{"formula": "3C-SiC", "sg": "F-43m", "case": "substitutional Rh impurity at the Si site (RhSi), q = +1", "xc": "GGA-PBEsol", "remark": "from a small supercell, whose images affect the defect strongly", "separation between the rhodium atom and each of its 4 nearest carbon atoms [Å]": 1.97, "Rh–C stretching force constant for the 4 nearest C neighbors [eV/Å²]": 10.0}